First-principles data

r2SCAN meta-GGA run on La5 O1 Sn3 [I4/mcm, no. 140] finished: plasma frequency ω_p = 1.40 eV, rms Fermi velocity ⟨v_F²⟩^(1/2) = 2.30 ×10⁵ m/s, ρ_0 × λ = 64.4 ×10⁻¹⁶ Ω m², lowest plasma frequency ω_p = 1.00 eV, ω_p,max = 1.56 eV, ρλ along the most favorable axis = 54.3 ×10⁻¹⁶ Ω m²